Computed values

According to rev-vdW-DF2, the reaction of adsorbed H2O2 with adsorbed Cl to give adsorbed OOH and adsorbed HCl on Ir(111) pre-covered with 7.8 Cl atoms per nm² (lateral cell area: 1.03 nm²) (remark: the barrier may be too high, as the path starts above the reactants' lowest state; the saddle has no imaginary mode on a rigid slab; the layer rearranges into a higher form than its reference, and a lower one may exist; the search may have missed a lower arrangement of the layer; the saddle is mainly another motion than the bond's breaking; a reactant or product has no intact minimum) has a TS O···H distance (bond cleavage) of 1.07 Å, a length of the forming H-Cl bond in the transition state of 1.71 Å, a Q_ads^TS (Bader, net) of -0.42 e and an E_ZPE(TS) − E_ZPE(IS) of -0.04 eV.